Calculated properties

compound & space group & system & theory & remark & formation energy E_f [eV] \\
\hline
monoclinic InGa4AlSb6 & P2 & neutral Sb vacancy defect (Vac_Sb) (next to 4 Ga), supercell size: 24 atoms, reference: pure elements & DFT (r2SCAN) & doubtful & 2.92 \\
tetragonal Sr2GeO4 (strontium orthogermanate) & I4/mmm & neutral Sr vacancy defect (Vac_Sr), supercell size: 35 atoms, reference: pure elements & DFT (r2SCAN) & doubtful: it includes the strain energy of another functional's geometry & 9.21 \\
orthorhombic Nb12MoAl3 & Pmmm & neutral Al vacancy defect (Vac_Al) (site 1 of 2), supercell size: 32 atoms, reference: pure elements & hybrid DFT (HSE06) & doubtful: it includes the strain energy of another functional's geometry & 4.57 \\
orthorhombic Ca3Pt2Rh2Ge4 & Immm & neutral Pt vacancy defect (Vac_Pt), supercell size: 33 atoms, reference: pure elements & PET-OMat-S (machine-learned potential) & - & 1.84 \\
tetragonal MgRh4Zn2In & P4/mmm & neutral Mg vacancy defect (Vac_Mg), supercell size: 32 atoms, reference: pure elements & BEEF-vdW & - & 3.19 \\
tetragonal Y2Ni4CuAs3 & P-4m2 & neutral interstitial Y (Y_i), supercell size: 30 atoms, reference: pure elements & DFT (PBEsol) & - & 3.35 \\
MoVS4 & - & neutral V-on-Mo antisite in a sheet, 36-atom cell, from the pure elements & hybrid DFT (HSE06) & doubtful: it includes the strain energy of another functional's geometry & -0.12 \\
tetragonal LaAu5Ga2Sn & P4/mmm & neutral Sn vacancy defect (Vac_Sn), supercell size: 36 atoms, reference: pure elements & DFT (PBEsol) & - & 0.99 \\
rhombohedral CsBeBr3 & R3m & neutral Br vacancy defect (Vac_Br), supercell size: 35 atoms, reference: pure elements & DFT (PBEsol) & - & 3.50 \\
tetragonal YNi12 & I4/mmm & neutral interstitial H (H_i), supercell size: 26 atoms, reference: pure elements & DFT (r2SCAN) & - & -0.26 \\
hexagonal Nb3CN2 & P-6m2 & neutral C vacancy defect (Vac_C), supercell size: 48 atoms, reference: pure elements & DFT (r2SCAN) & - & 1.91 \\
rhombohedral Mg2Ni3Si & R-3m & neutral antisite Ni on the Si sublattice (Ni_Si), supercell size: 24 atoms, reference: pure elements & r²SCAN+rVV10 & - & 2.00 \\
Pd3Au4AgSn8 & P-3m1 & neutral Ag-on-Au antisite (next to 1 Ag, 1 Pd and 6 Sn), 48-atom cell, from the pure elements & DFT (PBEsol) & - & 0.48 \\
monoclinic TiMo3Te8 & Cm & neutral Te vacancy defect (Vac_Te) (site 2 of 4), supercell size: 24 atoms, reference: pure elements & DFT (LDA) & doubtful: it includes the strain energy of another functional's geometry & 3.33 \\
orthorhombic CuGe2P3 & Imm2 & neutral interstitial O (O_i), supercell size: 30 atoms, reference: pure elements & MACE-MPA-0 (machine-learned potential) & - & -1.36 \\
monoclinic V6C5 & C2/m & neutral C vacancy defect (Va_C) (site 2 of 3), V-rich limit, 33-atom supercell & PET-OMAD-S (machine-learned potential) & - & -0.02 \\